DFT results

compound & system & method & I-Si distance in the transition state (breaking bond) [Å] & magnitude of the transition state's imaginary frequency (rigid slab) [cm-1] & net Bader charge on the adsorbate in the transition state [e] & zero-point correction to the forward barrier [eV] \\
\hline
the reaction SiH2I2* → SiH2I* + I* on Si-terminated Mo3Si(110) precovered with 3.0 CO per nm² & 1.35 nm² cell & rev-vdW-DF2 & 2.93 & 47 & -0.49 & -0.02 \\